Simulation summary

compound	case	functional	remark	¹⁷O a_iso [MHz]	smallest-magnitude principal value of the ¹⁷O hyperfine tensor [MHz]	intermediate-magnitude principal value of the ¹⁷O hyperfine tensor [MHz]	largest-magnitude principal component of the oxygen-17 hyperfine interaction [MHz]
non-crystalline Ga-Zn oxide of metal composition Ga:Zn = 2:1	O atom (neighbours Ga at 1.85 Å (which has 4 O), Ga at 1.87 Å (4 O), Ga at 1.88 Å (3 O); 3.3 Å from the defect) at an O vacancy holding one H (charge 0; as H on metal; the missing O was bonded to 3 Ga; nearest metals Ga at 1.7 Å, Ga at 1.7 Å, Ga at 2.0 Å, Ga at 3.3 Å and Zn at 3.4 Å)	LAK on r²SCAN geometries	not checked against measurements; a learned potential made the glass; this form is never the stable one in HSE06	-50.3	-44.6	-44.8	-61.5
a-In–Ga–Zn–O with cation ratio In:Ga:Zn = 2:1:3	O atom (neighbours Zn at 1.88 Å (which has 4 O), Zn at 1.93 Å (3 O), In at 2.13 Å (6 O); 2.49 Å from the defect) at interstitial H (charge 0; as H on metal; nearest metals Zn at 1.6 Å, Zn at 1.7 Å, Zn at 1.9 Å, Zn at 3.2 Å and Zn at 3.2 Å)	LAK on r²SCAN geometries	a learned potential made the glass; the structure isn't a minimum in HSE06; this form is never the stable one in HSE06	-29.2	-13.9	-14.2	-59.5